Q: What does r2SCAN meta-GGA give for interstitial O in monoclinic ZrO2 in P21/c (in its lowest form at each charge) (remark: not checked against measurements)?
A: The minimum principal component of the elastic dipole tensor for q = 0 (positive = expansive) is 2.5 eV, the intermediate eigenvalue of the elastic dipole tensor in charge state 0 (positive for lattice expansion) is 4.6 eV and the highest principal component of the elastic dipole tensor, P_max (charge state 0, positive for expansion of the host) is 5.9 eV.

Task: estimate the HSE06 hybrid DFT result for C on Al's site next to F on O's site in α-Al2O3 in R-3c (in its lowest form at each charge) (remark: not checked against measurements).
Answer: minimum principal component of the elastic dipole tensor for q = 0 (positive = expansive) -1.6 eV, intermediate eigenvalue of the elastic dipole tensor in charge state 0 (positive for lattice expansion) -0.8 eV and highest principal component of the elastic dipole tensor, P_max (charge state 0, positive for expansion of the host) 6.8 eV

Q: What does r2SCAN meta-GGA give for the F interstitial complexed with the O interstitial (Fᵢ–Oᵢ) in diamond cubic elemental silicon in #227 (most stable configuration of each charge state)?
A: The min eig(P_ij), elastic dipole tensor, q = +1, E_F − E_VBM = 0 (positive for expansion) is 6.1 eV, the median eigenvalue of P_ij for q = +1 and E_F = E_v (positive = lattice expansion) is 13.1 eV and the largest principal value of the elastic dipole tensor in charge state +1 with the Fermi level at the VBM (positive for lattice expansion) is 19.3 eV.

Q: What does r2SCAN meta-GGA give for Hf substituting for In complexed with a Ga vacancy (HfIn–VGa) in InGaZnO₄ (indium gallium zinc oxide) in #10 (ordered cation distribution, stable (not metastable) configuration for each charge state) (remark: not checked against measurements)?
A: The min eig(P_ij), elastic dipole tensor, q = -2, E_F − E_VBM = 0 (positive for expansion) is -7.3 eV, the median eigenvalue of P_ij for q = -2 and E_F = E_v (positive = lattice expansion) is 3.3 eV and the largest principal value of the elastic dipole tensor in charge state -2 with the Fermi level at the VBM (positive for lattice expansion) is 9.6 eV.

Task: estimate the r2SCAN meta-GGA result for B substituting for Al complexed with the H interstitial (B_{Al}–Hᵢ) in 2H-aluminium nitride (most stable configuration of each charge state) (remark: not checked against measurements).
Answer: min eig(P_ij), elastic dipole tensor, q = -1, E_F − E_VBM = 0 (positive for expansion) -10.4 eV, median eigenvalue of P_ij for q = -1 and E_F = E_v (positive = lattice expansion) -3.1 eV and largest principal value of the elastic dipole tensor in charge state -1 with the Fermi level at the VBM (positive for lattice expansion) 8.0 eV

Task: estimate the HSE06 hybrid DFT result for N on O's site next to a vacancy of La in hexagonal La2O3 in P-3m1 (in its lowest form at each charge) (remark: the supercell may bias an open shell's anisotropy; not checked against measurements).
Answer: min eig(P_ij), elastic dipole tensor, q = +1, E_F − E_VBM = 0 (positive for expansion) -1.4 eV, median eigenvalue of P_ij for q = +1 and E_F = E_v (positive = lattice expansion) 0.8 eV and largest principal value of the elastic dipole tensor in charge state +1 with the Fermi level at the VBM (positive for lattice expansion) 6.1 eV

Task: estimate the r2SCAN meta-GGA result for the Li interstitial (Liᵢ) in rutile tin(IV) oxide (lowest-energy structure on the migration pathway) (remark: not checked against measurements).
Answer: min eig(P_ij), elastic dipole tensor, q = +1, E_F − E_VBM = 0 (positive for expansion) 2.1 eV, median eigenvalue of P_ij for q = +1 and E_F = E_v (positive = lattice expansion) 6.1 eV and largest principal value of the elastic dipole tensor in charge state +1 with the Fermi level at the VBM (positive for lattice expansion) 6.1 eV

Task: estimate the HSE06 hybrid DFT result for Cl substituting for O (ClO) in monoclinic gallium sesquioxide (most stable configuration of each charge state) (remark: not checked against measurements).
Answer: min eig(P_ij), elastic dipole tensor, q = +1, E_F − E_VBM = 0 (positive for expansion) 8.4 eV, median eigenvalue of P_ij for q = +1 and E_F = E_v (positive = lattice expansion) 10.9 eV and largest principal value of the elastic dipole tensor in charge state +1 with the Fermi level at the VBM (positive for lattice expansion) 14.9 eV

Q: What does HSE06 hybrid DFT give for B substituting for Si complexed with C substituting for O (BSi–CO) in α-quartz silicon(IV) oxide (most stable configuration of each charge state) (remark: not checked against measurements)?
A: The min eig(P_ij), elastic dipole tensor, q = +1, E_F − E_VBM = 0 (positive for expansion) is -19.1 eV, the median eigenvalue of P_ij for q = +1 and E_F = E_v (positive = lattice expansion) is -1.1 eV and the largest principal value of the elastic dipole tensor in charge state +1 with the Fermi level at the VBM (positive for lattice expansion) is 6.8 eV.

Task: estimate the DFT (PBEsol) result for the Sn interstitial (Snᵢ) in monoclinic hafnium(IV) oxide (lowest-energy structure on the migration pathway) (remark: a rival form or path lies close; not checked against measurements).
Answer: min eig(P_ij), elastic dipole tensor, q = +4, E_F − E_VBM = 0 (positive for expansion) 3.3 eV, median eigenvalue of P_ij for q = +4 and E_F = E_v (positive = lattice expansion) 19.5 eV and largest principal value of the elastic dipole tensor in charge state +4 with the Fermi level at the VBM (positive for lattice expansion) 34.5 eV

Task: estimate the r2SCAN meta-GGA result for Hf substituting for Cu (HfCu) in θ-copper dialuminide (remark: not checked against measurements).
Answer: minimum principal component of the elastic dipole tensor (positive = expansive) 13.1 eV, P_2, elastic dipole tensor eigenvalue with P_1 ≤ P_2 ≤ P_3 (positive for expansion) 13.1 eV and largest eigenvalue of the defect force-dipole tensor (positive when the defect expands the lattice) 17.0 eV

Task: estimate the RPBE result for Ga substituting for Co (GaCo) in B20 cobalt monosilicide in #198 (remark: not checked against measurements).
Answer: minimum principal component of the elastic dipole tensor (positive = expansive) 9.0 eV, P_2, elastic dipole tensor eigenvalue with P_1 ≤ P_2 ≤ P_3 (positive for expansion) 9.0 eV and largest eigenvalue of the defect force-dipole tensor (positive when the defect expands the lattice) 12.6 eV

Task: estimate the DD-r²SCAN result for interstitial Br in diamond-cubic Ge in Fd-3m (in the lowest form on its migration path) (remark: the same calculation in r2SCAN missed its lab check).
Answer: min eig(P_ij), elastic dipole tensor, q = +1, E_F − E_VBM = 0 (positive for expansion) 6.6 eV, median eigenvalue of P_ij for q = +1 and E_F = E_v (positive = lattice expansion) 8.7 eV and largest principal value of the elastic dipole tensor in charge state +1 with the Fermi level at the VBM (positive for lattice expansion) 29.8 eV

Task: estimate the r2SCAN meta-GGA result for an O vacancy complexed with an O vacancy (VO–VO) in Si₂N₂O (disilicon dinitride oxide) in #36 (most stable configuration of each charge state) (remark: not checked against measurements).
Answer: min eig(P_ij), elastic dipole tensor, q = +2, E_F − E_VBM = 0 (positive for expansion) -23.2 eV, median eigenvalue of P_ij for q = +2 and E_F = E_v (positive = lattice expansion) -1.6 eV and largest principal value of the elastic dipole tensor in charge state +2 with the Fermi level at the VBM (positive for lattice expansion) 1.6 eV

Q: What does HSE06 hybrid DFT give for Ca substituting for Zn complexed with a Zn vacancy (CaZn–VZn) in wurtzite zinc monoxide in #186 (lowest-energy structure on the migration pathway) (remark: a rival form or path lies close; not checked against measurements)?
A: The min eig(P_ij), elastic dipole tensor, q = -2, E_F − E_VBM = 0 (positive for expansion) is 0.8 eV, the median eigenvalue of P_ij for q = -2 and E_F = E_v (positive = lattice expansion) is 10.8 eV and the largest principal value of the elastic dipole tensor in charge state -2 with the Fermi level at the VBM (positive for lattice expansion) is 10.9 eV.

Q: What does DFT (PBEsol) give for interstitial Ti in zinc-blende GaAs in F-43m (in the lowest form on its migration path) (remark: the same calculation in r2SCAN missed its lab check)?
A: The min eig(P_ij), elastic dipole tensor, q = +2, E_F − E_VBM = 0 (positive for expansion) is 5.9 eV, the median eigenvalue of P_ij for q = +2 and E_F = E_v (positive = lattice expansion) is 5.9 eV and the largest principal value of the elastic dipole tensor in charge state +2 with the Fermi level at the VBM (positive for lattice expansion) is 6.8 eV.

Q: What does HSE06 hybrid DFT give for an O vacancy complexed with an O vacancy (VO–VO) in zircon (ZrSiO₄) (most stable configuration of each charge state) (remark: not checked against measurements)?
A: The minimum principal component of the elastic dipole tensor for q = 0 (positive = expansive) is -10.7 eV, the intermediate eigenvalue of the elastic dipole tensor in charge state 0 (positive for lattice expansion) is -4.4 eV and the highest principal component of the elastic dipole tensor, P_max (charge state 0, positive for expansion of the host) is -4.2 eV.

Q: What does r2SCAN meta-GGA give for In on Si's site in MnP-type NiSi in Pnma (remark: not checked against measurements)?
A: The minimum principal component of the elastic dipole tensor (positive = expansive) is 9.4 eV, the P_2, elastic dipole tensor eigenvalue with P_1 ≤ P_2 ≤ P_3 (positive for expansion) is 9.7 eV and the largest eigenvalue of the defect force-dipole tensor (positive when the defect expands the lattice) is 11.8 eV.

Task: estimate the DFT (PBEsol) result for interstitial P in wurtzite BeO in P63mc (in the lowest form on its migration path) (remark: a rival form or path lies close; not checked against measurements).
Answer: min eig(P_ij), elastic dipole tensor, q = -1, E_F − E_VBM = 0 (positive for expansion) 22.5 eV, median eigenvalue of P_ij for q = -1 and E_F = E_v (positive = lattice expansion) 38.5 eV and largest principal value of the elastic dipole tensor in charge state -1 with the Fermi level at the VBM (positive for lattice expansion) 39.0 eV

Task: estimate the r2SCAN meta-GGA result for the H interstitial (Hᵢ) in zinc-blende ZnTe (most stable configuration of each charge state) (remark: not checked against measurements).
Answer: min eig(P_ij), elastic dipole tensor, q = -1, E_F − E_VBM = 0 (positive for expansion) 0.5 eV, median eigenvalue of P_ij for q = -1 and E_F = E_v (positive = lattice expansion) 1.8 eV and largest principal value of the elastic dipole tensor in charge state -1 with the Fermi level at the VBM (positive for lattice expansion) 2.1 eV

Task: estimate the HSE06 hybrid DFT result for a substitutional As impurity complexed with a substitutional B impurity (AsC–BC) in C (carbon) in #227 (most stable configuration of each charge state).
Answer: minimum principal component of the elastic dipole tensor for q = 0 (positive = expansive) 35.6 eV, intermediate eigenvalue of the elastic dipole tensor in charge state 0 (positive for lattice expansion) 36.2 eV and highest principal component of the elastic dipole tensor, P_max (charge state 0, positive for expansion of the host) 36.2 eV

Q: What does HSE06 hybrid DFT give for Ag substituting for Si (AgSi) in β-trisilicon tetranitride (most stable configuration of each charge state) (remark: the supercell may bias an open shell's anisotropy; not checked against measurements)?
A: The min eig(P_ij), elastic dipole tensor, q = -2, E_F − E_VBM = 0 (positive for expansion) is 15.5 eV, the median eigenvalue of P_ij for q = -2 and E_F = E_v (positive = lattice expansion) is 27.4 eV and the largest principal value of the elastic dipole tensor in charge state -2 with the Fermi level at the VBM (positive for lattice expansion) is 27.5 eV.

Q: What does HSEsol give for Mg on Al's site in rhombohedral LaAlO3 in R-3c (in its lowest form at each charge) (remark: rough, as the host's stress is far from linear; the supercell may bias an open shell's anisotropy; not checked against measurements)?
A: The minimum principal component of the elastic dipole tensor for q = 0 (positive = expansive) is 2.9 eV, the intermediate eigenvalue of the elastic dipole tensor in charge state 0 (positive for lattice expansion) is 11.8 eV and the highest principal component of the elastic dipole tensor, P_max (charge state 0, positive for expansion of the host) is 13.5 eV.

Q: What does r2SCAN meta-GGA give for Ru substituting for In (RuIn) in cubic diindium trioxide (most stable configuration of each charge state) (remark: the supercell may bias an open shell's anisotropy; not checked against measurements)?
A: The minimum principal component of the elastic dipole tensor for q = 0 (positive = expansive) is -6.5 eV, the intermediate eigenvalue of the elastic dipole tensor in charge state 0 (positive for lattice expansion) is -5.7 eV and the highest principal component of the elastic dipole tensor, P_max (charge state 0, positive for expansion of the host) is -4.1 eV.

Q: What does HSE06 hybrid DFT give for the Ti interstitial (Tiᵢ) in 4H-carborundum (most stable configuration of each charge state) (remark: not checked against measurements)?
A: The min eig(P_ij), elastic dipole tensor, q = +1, E_F − E_VBM = 0 (positive for expansion) is 6.8 eV, the median eigenvalue of P_ij for q = +1 and E_F = E_v (positive = lattice expansion) is 23.0 eV and the largest principal value of the elastic dipole tensor in charge state +1 with the Fermi level at the VBM (positive for lattice expansion) is 23.0 eV.

Task: estimate the HSE06 hybrid DFT result for Rh substituting for Hf (RhHf) in ordered Hf₀.₅Zr₀.₅O₂ in #7 (ordered alloy, ground-state structure in each charge state) (remark: the supercell may bias an open shell's anisotropy; not checked against measurements).
Answer: min eig(P_ij), elastic dipole tensor, q = +1, E_F − E_VBM = 0 (positive for expansion) -6.5 eV, median eigenvalue of P_ij for q = +1 and E_F = E_v (positive = lattice expansion) 1.2 eV and largest principal value of the elastic dipole tensor in charge state +1 with the Fermi level at the VBM (positive for lattice expansion) 8.2 eV

Q: What does r2SCAN meta-GGA give for Ge on Si's site in C54 TiSi2 in Fddd (remark: not checked against measurements)?
A: The minimum principal component of the elastic dipole tensor (positive = expansive) is 2.4 eV, the P_2, elastic dipole tensor eigenvalue with P_1 ≤ P_2 ≤ P_3 (positive for expansion) is 2.4 eV and the largest eigenvalue of the defect force-dipole tensor (positive when the defect expands the lattice) is 2.7 eV.

Task: estimate the r2SCAN meta-GGA result for In substituting for Mg complexed with a Mg vacancy (InMg–VMg) in rock-salt magnesium monoxide (lowest-energy structure on the migration pathway) (remark: a rival form or path lies close; not checked against measurements).
Answer: min eig(P_ij), elastic dipole tensor, q = -1, E_F − E_VBM = 0 (positive for expansion) 7.4 eV, median eigenvalue of P_ij for q = -1 and E_F = E_v (positive = lattice expansion) 9.3 eV and largest principal value of the elastic dipole tensor in charge state -1 with the Fermi level at the VBM (positive for lattice expansion) 9.4 eV

Task: estimate the HSE06 hybrid DFT result for the N interstitial (Nᵢ) in 3C-gallium monophosphide (lowest-energy structure on the migration pathway) (remark: not checked against measurements).
Answer: minimum principal component of the elastic dipole tensor for q = 0 (positive = expansive) -1.9 eV, intermediate eigenvalue of the elastic dipole tensor in charge state 0 (positive for lattice expansion) 6.7 eV and highest principal component of the elastic dipole tensor, P_max (charge state 0, positive for expansion of the host) 13.1 eV

Task: estimate the r2SCAN meta-GGA result for F substituting for O (FO) in cubic scandium sesquioxide in #206 (most stable configuration of each charge state) (remark: the supercell may bias an open shell's anisotropy; not checked against measurements).
Answer: minimum principal component of the elastic dipole tensor for q = 0 (positive = expansive) 3.2 eV, intermediate eigenvalue of the elastic dipole tensor in charge state 0 (positive for lattice expansion) 4.3 eV and highest principal component of the elastic dipole tensor, P_max (charge state 0, positive for expansion of the host) 4.8 eV